First-principles data

At the rev-vdW-DF2 level, the elementary step NH2NH* + * → NH2* + NH* on Rh(111) shows a breaking N–N bond length in the transition state of 2.02 angstrom, an imaginary frequency of the transition state (magnitude, rigid slab) of 411 1/cm, a net adsorbate charge at the transition state from Bader analysis of -0.44 e and a zero-point energy contribution to the forward activation barrier of -0.13 eV.

According to rev-vdW-DF2, N2 dissociation (N2* → 2 N*) on Mo(110) with 5.3 preadsorbed CN per nm² (1.12 nm² cell) (remark: the layer rearranges into a higher form than its reference, and a lower one may exist) has a breaking N–N bond length in the transition state of 1.81 angstrom, an imaginary frequency of the transition state (magnitude, rigid slab) of 552 1/cm, a net adsorbate charge at the transition state from Bader analysis of -1.71 e and a zero-point energy contribution to the forward activation barrier of -0.04 eV.

According to rev-vdW-DF2, dissociation of adsorbed NHNH into 2 adsorbed NH on Ru(10-15) has a breaking N–N bond length in the transition state of 1.99 angstrom, an imaginary frequency of the transition state (magnitude, rigid slab) of 444 1/cm, a net adsorbate charge at the transition state from Bader analysis of -0.90 e and a zero-point energy contribution to the forward activation barrier of -0.11 eV.

According to rev-vdW-DF2, the reaction N2* → 2 N* on Si-terminated hexagonal MoSi2(10-11) has a breaking N–N bond length in the transition state of 2.01 angstrom, an imaginary frequency of the transition state (magnitude, rigid slab) of 287 1/cm, a net adsorbate charge at the transition state from Bader analysis of -3.35 e and a zero-point energy contribution to the forward activation barrier of -0.04 eV.

According to rev-vdW-DF2, dissociation of adsorbed N2H4 into 2 adsorbed NH2 on Cu(111) has a breaking N–N bond length in the transition state of 2.13 angstrom, an imaginary frequency of the transition state (magnitude, rigid slab) of 267 1/cm, a net adsorbate charge at the transition state from Bader analysis of -0.34 e and a zero-point energy contribution to the forward activation barrier of -0.17 eV.